Formula & Symmetry & System & Functional & Remark & Result \\
\hline
ZnAg₂Sr(112̄0) slab & R3̄m, no. 166 & film 6.8 angstroms in thickness & DFT (PBEsol) & - & density of states within about 0.2 eV of the Fermi energy 0.469 states/eV per atom \\
Cu₄Ni(101) slab & I4/mmm, no. 139 & film 5.0 angstroms in thickness & r²SCAN+rVV10 & - & workfunction 4.70 eV \\
Ca₄GeTe₅ & I4/mmm, no. 139 & - & DFT (PBEsol) & doubtful: the k-mesh, or the interpolation on it, may be too coarse & onset energy of strong light absorption (abs. coeff. 10/μm) 1.527 eV; power reflection coefficient at 589 nm 27.36 %; optical constant n at 589 nm 2.933; optical extinction coefficient at a wavelength of 589 nm 0.826 \\
TiVSi4 & C2/m & (001) surface, 21.2 Å film & DFT (PBEsol) & - & density of states within about 0.2 eV of the Fermi energy 0.427 states/eV per atom \\
Cd₄SeTe₃ & Cm, no. 8 & - & Stillinger-Weber (force field) & - & atomic volume 32.3 Å³ per atom \\
PtRhScY & P4mm, no. 99 & neutral vacant Sc site, 32 atoms/cell & r2SCAN meta-GGA & - & density of states within about 0.4 eV of the Fermi energy 0.472 states/eV per atom \\
Ti2Mo3 & R-3m & (11-20) surface, 8.8 Å film & DFT (PBEsol) & - & workfunction 4.64 eV \\
Ag₂AuSiSe₄ & I4̄2m, no. 121 & Al substitutional on Si, 1/4 substitution & HSE06 hybrid DFT & - & substitutional energy -0.39 eV \\
Sr6PdZn & P-31c & Co substituting for Pd, 1 in 4 & HISS & - & density of states within about 0.4 eV of the Fermi energy 0.744 states/eV per atom \\
Sc2ZnAl2 & P4/mbm & (100) surface, 9.8 Å film & r2SCAN meta-GGA & - & surface formation energy 1.55 J/m^2 \\
Ir₂MnV & P4/mmm, no. 123 & Rh substitutional on Ir, 1/16 substitution & optB88-vdW & doubtful: it includes the strain energy of another functional's geometry & substitutional energy 0.24 eV \\
BaNi2SnSb & P4/nmm & - & HSE06 hybrid DFT & - & calculated bandgap 0.00 eV \\
Al₃Ga₄As₇ & R3, no. 146 & - & HISS+SOC & - & calculated largest gap near EF 2.350 eV; calculated highest occupied to lowest unoccupied eigenvalue gap 2.350 eV \\
PtGeS₂Se & C2/m, no. 12 & neutral vacant S site (2-fold site), 30 atoms/cell & DFT-LDA & - & calculated largest gap near EF 0.254 eV; calculated highest occupied to lowest unoccupied eigenvalue gap 0.130 eV \\
Ir₅Mo(010) slab & C2/m, no. 12 & film 5.8 angstroms in thickness & DFT (PBEsol) & - & workfunction 5.20 eV \\
Ni₂Mg & Fd3̄m, no. 227 & Mn substitutional on Ni, 1/16 substitution & TM & doubtful: it includes the strain energy of another functional's geometry & substitutional energy 0.31 eV \\